| crystal | symmetry | case | method | remark | result |
|---|---|---|---|---|---|
| c-silicon | - | hydrogen in an interstitial position next to tin at a substitutional site, charge -1, C3v symmetry, local vibrational mode: the highest of 2, mainly a stretch of Si-H | DFT-r2SCAN | rough, as the stretch pulls hard on its neighbours | change in harmonic wavenumber upon deuteration at the defect's H site -395.6 cm-1; harmonic H/D frequency ratio with the defect's H replaced by D 1.398 |
| polar orthorhombic (Pca21) Hf0.5Zr0.5O2 with Sr on 3.12% of the cation sites and compensating vacancies on 1.56% of the O sites | - | stress-free, one quasi-random Zr16Hf15SrO63 cell | DFT-HSE06 | - | orientationally averaged static dielectric constant, clamped cell 23.0; κ along the long axis a (static, fixed strain) 20.1; εb at fixed strain (static) 24.2; clamped static relative permittivity along the polar axis c 24.7 |
| dissociation of adsorbed C₂H₆ into 2 adsorbed CH₃ on Mo(110) | - | - | r2SCAN+rVV10//rev-vdW-DF2 | the same calculation in rev-vdW-DF2 missed its lab check; only an estimate, as no saddle converged | barrier height from the adsorbed reactant to the transition state 1.10 eV; ETS relative to the gas-phase reactant 0.78 eV |
| *CH₃N(C)CH₂CH₂N(CH₃)CH₃ → *CH₃N(C)CH₂CH₂N(CH₂)CH₃ + *H on the Al/Ni-terminated NiAl(110) facet | - | - | harmonic transition-state theory on optB88-vdW//rev-vdW-DF2 | the same calculation in rev-vdW-DF2 missed its lab check on barriers | log10 kf(200 °C) in s⁻¹ -2.1; log10 kf(300 °C) in s⁻¹ 0.5; log10 kf(400 °C) in s⁻¹ 2.3; log10 kb (s⁻¹ per site, unit coverages) at 300 °C 5.0 |
| tetragonal magnesium fluoride | - | zirconium-on-magnesium substitution | DD-RSH-CAM | less sure for a partly filled d or f shell; the host's gap may be too wide | (+2/+1) defect level above the top of the valence band 8.44 eV; (+2/+1) defect level below the bottom of the conduction band 5.76 eV; (+1/0) defect level above the top of the valence band 11.09 eV; (+1/0) defect level below the bottom of the conduction band 3.12 eV; (0/−2) defect level above the top of the valence band 13.27 eV; (0/−2) defect level below the bottom of the conduction band 0.93 eV |
| amorphous InGaZnO4 (cooled at 270 K/ps) | - | Ga atom (bonded to 4 O at 1.83 to 1.87 Å), defect-free, quenched sample 5 | LAK on r2SCAN geometries | such values missed their lab check; a learned potential made the glass | ⁷¹Ga quadrupolar coupling constant C_Q -12.6 MHz |
| zinc-blende Si₀.₅Ge₀.₅ | - | zinc in an interstitial position, ordered alloy, at the energy minimum of the migration path | DFT-HSE06 | a rival form or path lies close; not checked against measurements | one third of the trace of the isotropic elastic dipole tensor, Tr(P)/3, in the +2 charge state with the Fermi energy at the valence-band edge (positive if the defect expands the lattice) 7.4 eV |
| O vacancy with added H near the amorphous Al₂O₃/amorphous InGaZn₄O₇ interface | - | 0.7 angstroms inside the Al₂O₃ (amorphous) from interface 1 | DFT-r2SCAN | one site in one model; includes a wider rearrangement of the stack; a lower structure may be missing; the passivant doesn't stay bonded at the defect; its depth differs with its charge; not checked against measurements | binding energy of H relative to interstitial H at 4.5 Å into the amorphous Al₂O₃, positive for bound, EF at the a-InGaZn₄O₇ VBM 0.20 eV; energy to release H to an interstitial site 4.5 Å into amorphous Al₂O₃, Fermi level at mid-gap of amorphous InGaZn₄O₇ 0.20 eV; Eb (positive if bound) vs. interstitial H 4.5 Å into amorphous Al₂O₃, EF at the conduction band minimum of amorphous InGaZn₄O₇ 0.20 eV |
| F-covered monoclinic HfO₂(-111), 18.3 F atoms/nm² | - | reaction Hf(C2H5)* + 3 F* → Hf vacancy + HfF3(C2H5)(g) at a top Hf atom (originally bonded to already come out onto the surface, 6.3 Å from its site, and has 6 F), 1.31 nm² supercell with the surface rebuilt | RPBE//r2SCAN+rVV10 | not checked against measurements; the surface has many rebuilt forms, and lower ones may exist; the surface is metastable, as it has a lower form | E_des(etch product) 0.85 eV |
| amorphous phase of In-Ga-Zn-O with 3:1:2 cation stoichiometry | - | Ga atom (bonded to 5 O; to 4 O without the defect; 3.56 Å from the defect) at interstitial H (charge -1; as H on metal; nearest metals Zn at 1.8 Å, In at 1.9 Å, Zn at 2.5 Å, In at 2.7 Å and Ga at 3.3 Å) | HSE06 on r2SCAN geometries | such values missed their lab check; a learned potential made the glass; usually not the lowest form at this charge; includes a lasting rearrangement of the glass | ⁷¹Ga quadrupolar coupling constant C_Q 15.4 MHz |
| PCl₃ on unpassivated, bare W(110) | - | molecularly adsorbed at 0.88 per nm² | r2SCAN+rVV10 | at best metastable, as a reacted form is lower in r2SCAN+rVV10 | d_min(P_ads-W_surf) 2.27 Å; d_min(Cl_ads-W_surf) 2.57 Å; largest change in P-Cl bond length on adsorption 0.190 Å |
| reaction Mo(N(CH3)2)2* → Mo(N(CH3)2)* + N(CH3)2* on Si-terminated Mo3Si(110) | - | - | optB88-vdW//rev-vdW-DF2 | this method puts whole depositions too far uphill | energy of reaction with all species adsorbed separately 0.34 eV |
| gas-phase dissociative ionization e⁻ + Si(allyl)Cl3 → SiCl3⁺ + allyl + 2 e⁻ | - | - | B2GP-PLYP-D3(BJ)//ωB97X-D3(BJ) | not checked against measurements | thermochemical threshold Eth(0 K) 11.12 eV |
| wurtzite gallium nitride | P6₃mc, #186 | nitrogen interstitial next to hydrogen in an interstitial position, charge 0, atom: Ga with 4 N at 1.86 to 1.94 Å, 2.8 Å from the defect | PBEsol ΔSCF on r2SCAN geometries | such values missed their lab check, which had only other elements | ΔBE(Ga 2p) vs. defect-free bulk -0.26 eV |
| interstitial C at the coincidence interface of B20 CoSi(001) with O-terminated α-quartz SiO2(0001) | - | area per solute 1.54 nm², supercell with 8:7 surface cells, rotation angle 0°, in-plane strains in SiO₂ of 2.9% and 1.8% | DFT-PBEsol | the same calculation in r2SCAN missed its lab check; an idealized interface, with no sites tried inside the SiO2; the partner has distorted; the host has moments that may be an artifact; the interface was relaxed in a higher electronic state; the fracture surfaces are metastable; the conductor would break within itself first; the bare oxygen-rich face may have a lower form | change in Griffith work of interfacial separation per solute atom (Rice-Wang, negative if embrittling), solute on the CoSi fracture surface 0.41 eV |
| reaction RuCp2* → Ru(cyclo[CCHCHCHCH])(Cp)* + H* on Ru(0001) precovered with 10.1 O per nm² | - | supercell area of 1.59 nm² | harmonic transition-state theory on optB88-vdW//rev-vdW-DF2 | the same calculation in rev-vdW-DF2 missed its lab check on clean surfaces' barriers; includes a transfer of charge that depends on the cell, and is probably overstated; the barrier may be too low, as DFT didn't follow the whole path; may be too fast, as any rise to the separated fragments isn't counted | log10 kf(200 °C) in s⁻¹ 10.6; log10 kf(300 °C) in s⁻¹ 10.8; log10 kf(400 °C) in s⁻¹ 10.9 |